## BiEu3Na3Sb2 in #189
GGA-PBEsol results
magnetic moment: 2.33 μB per atom

## layered LiCrO2 in R-3m
WC results
remark: not the ground state
me*: 1.15 m_0

## LiBi4Ta3O14 in C2/c
r2SCAN+D3(BJ) results
harmonic average of the effective mass of holes over crystal directions: 1.266 m_0

## ordered PtSi0.25Ge0.75 in #6
MACE-MPA-0 (machine-learned potential) results
average volume per atom: 16.4 Å^3/atom

## CdS4Sn3 in #166, on the lattice of CdSn3Se4
HSE results
calculated band gap Eg: 0.61 eV

## Au2CuPd5 in #139
vdW-DF3-opt1 results
electronic density of states near the Fermi level (within about 0.2 eV): 1.004 states/eV per atom

## As4S3Se2 in #15, -2.4% uniaxial strain along [100]
HSE06+D3(BJ) results
me*: 0.52 m_0

## Ag2FeNi8 in #12
GGA-PBEsol results
density ρ: 9.648 g/cm3
mean NN distance: 2.439 Å
unit-cell edge length a: 13.02 Å
lattice parameter b: 3.574 Å
lattice parameter c: 5.694 Å
β (conventional cell): 105.7 degrees